DFT results

| crystal | space group | case | method | remark | result |
|---|---|---|---|---|---|
| Zn₆NbZr | P4/mmm | - | DFT-LDA | - | D(E) averaged from about 0.4 eV below to about 0.4 eV above EF 0.541 states/eV per atom |
| ZnKRbSi | Amm2 | - | HSE06 hybrid DFT | - | calculated band-gap energy 0.82 eV |
| As (arsenic) | P3̄m1 | V(As)×, pure-element reservoirs, 36-atom supercell | optB88-vdW | doubtful: it includes the strain energy of another functional's geometry | E_f 1.48 eV |
| AuNa₅Br₃Cl | Cm | - | DFT (PBEsol) | - | cell volume per atom 25.2 Å3/atom |
| NbSe₂Cl₂ | P1̄ | 2D sheet, 2-layer slab | HSE12 | - | electron affinity χ 3.65 eV |
| TiMnPd14 | P4/mmm | neutral Pd vacancy (site 2 of 5), 32-atom cell | DFT (PBEsol) | - | D(E) averaged from about 0.4 eV below to about 0.4 eV above EF 1.106 states/eV per atom; spin polarisation near the Fermi level 0.37 %; total magnetization of the cell 9.314 μB; largest local magnetic moment (spin contribution) 3.832 μB |
| CsSrCl₃ (cesium strontium chloride) | P4/mbm | - | HSE06 hybrid DFT | - | cell volume per atom 36.0 Å3/atom |
| GaMo₂C MAX phase | P6₃/mmc | Hf(Mo), on 1 of 16 sublattice sites | PET-MAD-S 1.6 (machine-learned potential) | - | substitutional energy -1.86 eV |